DFT results

We ran r2SCAN+rVV10//rev-vdW-DF2 on CHCHCO on Cu(111) (remark: the same calculation in rev-vdW-DF2 missed its lab check) and found that its formation energy (gas-phase references: CH4, H2O, H2) is 5.53 eV.
When Mo(OH) on Mo(321) is calculated with RPBE//rev-vdW-DF2 (remark: the same calculation in rev-vdW-DF2 missed its lab check; some starts fell apart, so it may be short-lived), the formation energy w.r.t. Mo(s) + H2O(g) + H2(g) is -0.64 eV.
When CH3C(C)CH3 adsorbed on Rh(111) is calculated with rev-vdW-DF2 (remark: this method missed its lab check), the ΔE_f [CH4(g)/H2(g) reference] is 2.38 eV.
When acac adsorbed on Al/Sc-terminated Al3Sc(111) (acac: acetylacetonate) is calculated with rev-vdW-DF2 (remark: this method missed its lab check), the formation energy (gas-phase references: CH4, H2O, H2) is 2.90 eV.
We ran rev-vdW-DF2 on Al(C2H5)3Br adsorbed on the Al-terminated (110) surface of γ-TiAl (remark: this method missed its lab check) and found that its reaction energy to form it from solid aluminum and gaseous HBr, CH4 and H2 is 1.93 eV.
When NH(ads) on Si-terminated MoSi2(112), tetragonal phase is calculated with r2SCAN+rVV10//rev-vdW-DF2 (remark: the same calculation in rev-vdW-DF2 missed its lab check), the ΔE_f [NH3(g)/H2(g) reference] is -0.60 eV.
When STHs (O-O peroxide defect, q = +2) in a-In-Zn-O (In/Zn = 2/1) (on atoms within a few Å of an O site at the top of the valence band, originally bonded to Zn at 1.88 Å, Zn at 1.90 Å, In at 2.05 Å, Fermi level at the conduction band minimum, against the perfect film) is calculated with HSE06 (relaxed in HSE06) (remark: a learned potential made the glass; not checked against measurements, and a related check on crystals missed; one site in one model), the formation energy in charge state +2 is 2.13 eV.
When interstitial O in non-crystalline Ga2O3 (at a site where it rests at charge 0 as a peroxide ion, with O bonded to Ga at 1.86 Å, Ga at 2.16 Å, and O bonded to Ga at 1.90 Å, Ga at 2.16 Å, Fermi level at the conduction band minimum, against ½O2) is calculated with r2SCAN (remark: a learned potential made the glass; not checked against measurements, and a related check on crystals missed; a single hole may be bound too weakly; one site in one model), the formation energy in charge state -1 is 0.11 eV.
We ran rev-vdW-DF2 on NH2 on Ir(211) (remark: this method missed its lab check) and found that its ΔE_f [NH3(g)/H2(g) reference] is -1.30 eV.
When Ta(NH3)Br4 adsorbed on (10-11)-oriented ε-TaN terminated by nitrogen atoms is calculated with RPBE//rev-vdW-DF2 (remark: the same calculation in rev-vdW-DF2 missed its lab check; some starts fell apart, so it may be short-lived), the reaction energy to form it from solid tantalum and gaseous HBr, NH3 and H2 is -6.20 eV.
When an O vacancy near the interface of Al2O3 on cation-terminated In0.5Ga0.5As(001) (4.5 Å into the amorphous Al2O3 from interface 2, the lower cation-terminated (001) face of In0.5Ga0.5As against Al2O3, at a site bonded to 3 Al, Fermi level at the VBM of In0.5Ga0.5As, against O2 molecules) is calculated with HISS (remark: one site in one model; not checked against measurements), the defect formation energy in charge state +1 is 4.83 eV and the defect formation energy in charge state 0 is 7.18 eV.
When surface-bound Al(CH3CH(CH2)CH3)2 on NiAl (110), Al/Ni-terminated is calculated with rev-vdW-DF2 (remark: this method missed its lab check), the formation energy w.r.t. Al(s) + CH4(g) + H2(g) is 3.69 eV.
We ran r2SCAN on V_O near the a-SiO2/a-InGaZnO4 interface (3.1 Å into the amorphous InGaZnO4 from interface 2, at a site bonded to 1 Ga + 1 In + 1 Zn, Fermi level at the VBM of amorphous InGaZnO4, against O2 molecules) (remark: one site in one model; not converged with the cell's size; a lower structure may be missing; not checked against measurements) and found that its defect formation energy in charge state +2 is 0.79 eV.
When O interstitial near the amorphous HfO2/amorphous SiO2 interface (0.3 Å into the amorphous HfO2 from interface 2, bonded to 2 O at charge +2, bonded to 1 Hf + 1 Si at charge -2, Fermi level at the VBM of amorphous HfO2, against O2 molecules) is calculated with HSE06 (remark: one site in one model; not converged with the cell's size; not checked against measurements), the defect formation energy in charge state +2 is 0.11 eV.
We ran HSE06 on V_OH defect (one H inside an O vacancy) in a-In-Ga-Zn-O with In:Ga:Zn = 3:1:2 (mean over 3 sites with 3 In + 1 Zn around the site, Fermi level at the conduction band minimum, against ½O2 and ½H2) (remark: a learned potential made the glass; not checked against measurements) and found that its formation energy in charge state +1 is 2.46 eV.
When SiN(CH3)2 adsorbed on Si-terminated NbSi2(10-12) is calculated with r2SCAN+rVV10//rev-vdW-DF2 (remark: the same calculation in rev-vdW-DF2 missed its lab check), the formation energy relative to CH4(g), NH3(g), SiH4(g) and H2(g) is 0.64 eV.
We ran HSE06 (relaxed in HSE06) on one N atom replacing one O atom in amorphous In-Ga-Zn oxide (In:Ga:Zn atomic ratio 5:1:6) (at an O site originally bonded to Zn at 1.90 Å, Zn at 1.93 Å, In at 2.09 Å, Fermi level at the conduction band minimum, against ½N2 and ½O2) (remark: a learned potential made the glass; not checked against measurements, and a related check on crystals missed; one site in one model) and found that its formation energy in charge state +1 is 5.39 eV, its formation energy in charge state 0 is 4.57 eV and its formation energy in charge state -1 is 4.02 eV.
When SiH2CH3 adsorbed on the Si-terminated CoSi2(111) surface is calculated with r2SCAN+rVV10//rev-vdW-DF2 (remark: the same calculation in rev-vdW-DF2 missed its lab check), the formation energy (gas-phase references: CH4, SiH4, H2) is -0.75 eV.
We ran HISS on one N atom replacing one O atom in amorphous In-Ga-Zn oxide (In:Ga:Zn atomic ratio 4:1:1) (at an O site originally bonded to In at 2.12 Å, In at 2.15 Å, In at 2.17 Å, In at 2.20 Å, Fermi level at the conduction band minimum, against ½N2 and ½O2) (remark: a learned potential made the glass; not checked against measurements, and a related check on crystals missed; a single hole may be bound too weakly; one site in one model) and found that its formation energy in charge state 0 is 5.38 eV.
We ran rev-vdW-DF2 on CN adsorbed on Co/Si-terminated CoSi(100) (remark: this method missed its lab check) and found that its formation energy (gas-phase references: CH4, NH3, H2) is 2.28 eV.
When the CH3C(CH)NCHCH–NiSi(010) adsorption system (nickel/silicon surface termination, Miller indices in the b < a < c setting) is calculated with rev-vdW-DF2 (remark: this method missed its lab check), the formation energy (gas-phase references: CH4, NH3, H2) is 4.38 eV.
When Cl on O's site in amorphous Ga-Zn oxide (Ga:Zn = 1:2) (at an O site originally bonded to Ga at 1.83 Å, Ga at 1.85 Å, Zn at 1.99 Å, Fermi level at the conduction band minimum, against ½Cl2 and ½O2) is calculated with r2SCAN (remark: a learned potential made the glass; not checked against measurements; one site in one model; in a larger cell the conduction band may take its electrons; includes a lasting rearrangement of the glass), the formation energy in charge state -1 is 3.70 eV.
When SiOC(CH3)(CHC(CH3)(O)) on the Si-terminated NiSi2(111) surface is calculated with rev-vdW-DF2 (remark: this method missed its lab check), the formation energy relative to CH4(g), H2O(g), SiH4(g) and H2(g) is 3.65 eV.
We ran optB88-vdW//rev-vdW-DF2 on CH2N(C)CHC on δ-Ni2Si(100), Ni-terminated, in the b < a < c axis setting (remark: the same calculation in rev-vdW-DF2 missed its lab check) and found that its formation energy (gas-phase references: CH4, NH3, H2) is 7.01 eV.